DFT results

zincblende ZnO, -3% (111) biaxial strain; HSE06@PBE; computed minimum direct energy gap 2.456 eV [lab value: unstrained ZnO (zinc blende, F-43m): band gap = 3.27 eV]
zinc-blende CdTe in F-43m, +3% biaxial strain in the (001) plane, other dimensions held; GGA-PBEsol; computed minimum direct energy gap 0.414 eV [lab value: unstrained CdTe (F-43m): band gap = 1.49 eV (300 K)]
TiSi2C3 in I-4m2, -1% (001) biaxial strain; GLLB-SC; computed minimum direct energy gap 1.707 eV
zincblende CdSe in F-43m, +0.8% (001) biaxial strain; HSE06@PBE; computed minimum direct energy gap 1.321 eV [lab value: unstrained CdSe (zincblende, F-43m): band gap = 1.7 eV (300 K)]
wurtzite HgSe in P63mc; B3LYP (remark: doubtful: the k-mesh, or the interpolation on it, may be too coarse); computed minimum direct energy gap 0.394 eV [lab value: HgSe (F-43m): band gap = 0.0 eV (zero-gap material)]
PbRb2Cl6 in Fm-3m; HSE06@PBE; computed minimum direct energy gap 2.400 eV
AlBNAs in R3m, -3% strain along the [0001] axis, no transverse cell relaxation; HSE; computed minimum direct energy gap 1.775 eV
ordered ZnS0.5Se0.5 in P3m1, -1% (0001) biaxial strain; HSE06@PBE; computed minimum direct energy gap 2.643 eV